Task: estimate the RPBE result for the (10-11) surface of LuInO3 (space group R-3) (9.2 Å film).
Answer: surface formation energy 1.53 J/m²

Task: estimate the RPBE+D3 result for the (010) face of orthorhombic Ga3PAs2 (space group #44) (t_film = 11.8 Å).
Answer: surface formation energy 0.74 J/m²

Q: What does MACE-MPA-0 (machine-learned potential) give for the (001) face of orthorhombic HfPtSi (space group #62) (t_film = 7.5 Å)?
A: The surface formation energy is 2.08 J/m².

Q: What does PBEsol give for the (100) face of tetragonal In5P3As2 (space group #119) (t_film = 4.2 Å)?
A: The surface formation energy is 0.52 J/m².

Q: What does r2SCAN give for the (11-20) surface of GaAlSb2 (space group R3m) (6.6 Å film) (remark: doubtful: it includes the strain energy of another functional's geometry)?
A: The surface formation energy is 0.64 J/m².

Task: estimate the BLYP result for the (110) face of half-Heusler MnPtSb (t_film = 11.0 Å) (remark: doubtful: it includes the strain energy of another functional's geometry).
Answer: surface formation energy 0.71 J/m²

Q: What does CHGNet 0.3.0 (machine-learned potential) give for the (110) face of anatase HfO2 (t_film = 5.6 Å)?
A: The surface formation energy is 1.37 J/m².

Task: estimate the r2SCAN result for the (11-20) face of rhombohedral ZrTi2NbN4 (space group #160) (t_film = 4.6 Å) (remark: doubtful: it includes the strain energy of another functional's geometry).
Answer: surface formation energy 2.78 J/m²

Task: estimate the r2SCAN result for the (0001) face of β-Ge3N4 (t_film = 7.7 Å).
Answer: surface formation energy 2.29 J/m²

Q: What does PBE give for the (10-10) face of trigonal AuCu3Sn4 (space group #164) (t_film = 3.6 Å) (remark: doubtful: it includes the strain energy of another functional's geometry)?
A: The surface formation energy is 0.57 J/m².

Q: What does PBE give for the (11-20) face of rhombohedral Pb2SSe (space group #166) (t_film = 10.8 Å)?
A: The surface formation energy is 0.42 J/m².

Task: estimate the PBEsol result for the (11-20) face of hexagonal MoOs (space group #187) (t_film = 5.5 Å).
Answer: surface formation energy 3.29 J/m²

Q: What does PBEsol give for the (100) face of tetragonal ZrCoNiSi2 (space group #119) (t_film = 3.7 Å)?
A: The surface formation energy is 2.42 J/m².

Q: What does LAK give for the (001) surface of fcc Yb (space group Fm-3m) (21.5 Å film) (remark: doubtful: it includes the strain energy of another functional's geometry)?
A: The surface formation energy is 0.46 J/m².

Task: estimate the PBEsol result for the (001) face of face-centered cubic Cu (t_film = 14.5 Å) (remark: doubtful: it includes the strain energy of another functional's geometry).
Answer: surface formation energy 1.77 J/m²
Experiment gives Cu (Fm-3m) a mean surface energy of 1.65 J/m².

Q: What does revPBE give for the (0001) face of trigonal NiSi2 (space group #164) (t_film = 21.2 Å) (remark: doubtful: it includes the strain energy of another functional's geometry)?
A: The surface formation energy is 1.27 J/m².